{"formula": "an SnS-type monolayer of SnGeSeTe (Ge and Te above, Sn and Se below)", "case": "in a form that is relaxed from a start with the two planes slid opposite ways, and the metals close together between the chalcogens, on the polar form's lattice", "xc": "r2SCAN+rVV10", "remark": "not checked against measurements", "energy relative to the polar form [meV per 4-atom cell]": 70.12}
{"formula": "Janus monolayer Si2SSe of SnS type with Si–S in the top sublayer and Si–Se in the bottom sublayer", "case": "in a form that is relaxed from a start with the two planes slid opposite ways, and the metals close together between the chalcogens, on the polar form's lattice", "xc": "r2SCAN+rVV10", "remark": "not checked against measurements; the gap closes away from the polar form, so it's sensitive to the k-mesh; the gap closes, so it's sensitive to the k-mesh", "energy relative to the polar form [meV per 4-atom cell]": -465.33}